Calculated properties

Task: estimate the r²SCAN+rVV10 result for polar orthorhombic (Pca21) HfO2 with In on 6.25% of the cation sites and compensating vacancies on 1.56% of the O sites ((111) film at -2% biaxial strain, one quasi-random Hf30In2O63 cell, uniform polarization reversal with oxygen crossing the cation planes, through Pbcm).
Answer: V‡ per cation site 32.25 Å^3 and calculated energy gap (at the transition state) 3.93 eV

Q: What does r²SCAN+rVV10 give for polar orthorhombic (Pca21) ZrO2 with Sc on 12.5% of the cation sites and Mo on 6.25% of the cation sites (stress-free, one quasi-random Zr26Sc4Mo2O64 cell)?
A: The volume per cation site is 33.70 Å^3 and the ⟨δ_polar⟩ of the anions from fluorite sites is 0.264 Å.

Task: estimate the r²SCAN+rVV10 result for polar Pca2₁ HfO2 containing Ca on 6.25% of cation sites together with compensating O-site vacancies on 3.12% of O sites ((111) film at 0% biaxial strain, one quasi-random Hf30Ca2O62 cell, lowest unconstrained path found for polarization reversal in 32 formula units).
Answer: V‡ per cation site 33.31 Å^3 and calculated energy gap (at the transition state) 4.03 eV

Q: What does r²SCAN+rVV10 give for polar orthorhombic (Pca21) ZrO2 with uncompensated vacancies on 3.12% of the O sites ((001) film at -2% biaxial strain, Zr32O62 cell, uniform polarization reversal through the tetragonal structure)?
A: The V‡ per cation site is 33.01 Å^3 and the calculated energy gap (at the transition state) is 1.36 eV.

Q: What does r²SCAN+rVV10 give for h-BN-like ZnO with 8.33% Be substitution on the cation sublattice, layers constrained to be planar (clamped to the wurtzite phase's (0001) plane at -1% biaxial strain, one quasi-random Zn44Be4O48 cell)?
A: The volume per cation site is 21.71 Å^3, the c/a lattice parameter ratio is 1.610 and the mean of the two in-plane normal stresses (positive in tension) is -19.1 GPa.

Q: What does r²SCAN+rVV10 give for polar orthorhombic (Pca21) ZrO2 with Ce on 12.5% of the cation sites ((001) film at -2% biaxial strain, one quasi-random Zr28Ce4O64 cell, uniform polarization reversal through the tetragonal structure)?
A: The V‡ per cation site is 33.94 Å^3 and the calculated energy gap (at the transition state) is 2.55 eV.

Q: What does r²SCAN+rVV10 give for polar orthorhombic HfO2 (space group Pca2_1) with 6.25% of the cations replaced by Al and 6.25% by V (stress-free, one quasi-random Hf28Al2V2O64 cell, uniform polarization reversal through the tetragonal structure) (remark: the tetragonal structure is distorted)?
A: The V‡ per cation site is 33.15 Å^3 and the calculated energy gap (at the transition state) is 2.33 eV.

Q: What does r²SCAN+rVV10 give for zinc blende GaN co-doped with 25% Be and 25% Zr on the cation sites (stress-free, one quasi-random Ga24Be12Zr12N48 cell)?
A: The volume per cation site is 22.71 Å^3.

Task: estimate the r²SCAN+rVV10 result for w-GaN:In with In at 8.33% of cation sites ((0001) film at -3% biaxial strain, one quasi-random Ga44In4N48 cell, uniform polarization reversal through the layered hexagonal structure).
Answer: V‡ per cation site 24.61 Å^3, saddle-point c/a ratio 1.888 and calculated energy gap (at the transition state) 1.72 eV

Task: estimate the r²SCAN+rVV10 result for Si-doped polar orthorhombic Hf0.75Zr0.25O2 (Pca2₁) with Si on 3.12% of cation sites (stress-free, one quasi-random Hf23Zr8SiO64 cell, uniform polarization reversal through the tetragonal structure) (remark: the tetragonal structure is distorted).
Answer: V‡ per cation site 33.44 Å^3 and calculated energy gap (at the transition state) 4.59 eV

Task: estimate the r²SCAN+rVV10 result for oxygen-deficient, yttrium-doped HfO2 in the polar Pca21 structure (compensating vacancies on 3.12% of O sites, dopants on 12.5% of cation sites and filling adjacent cation layers one by one along the c axis) (stress-free, Hf28Y4O62 cell, uniform polarization reversal through the tetragonal structure) (remark: a more distorted form of the stress-free polar phase is lower).
Answer: V‡ per cation site 33.66 Å^3 and calculated energy gap (at the transition state) 4.28 eV

Q: What does r²SCAN+rVV10 give for w-AlN:Dy with Dy at 25% of cation sites (stress-free, one quasi-random Al36Dy12N48 cell, lowest unconstrained path found for polarization reversal in 48 formula units) (remark: 4f levels left out)?
A: The V‡ per cation site is 24.39 Å^3, the saddle-point c/a ratio is 1.582 and the calculated energy gap (at the transition state) is 3.24 eV.